Simulation summary

With DFT (r2SCAN), we obtain for LaTiO2N (Imma) a theoretical minimum direct band gap of 1.27 eV. Calculations on K5CoO2S (P4/mmm) with r2SCAN+rVV10 yield an energy offset ΔE to the next same-spin valence band of 0.01 eV.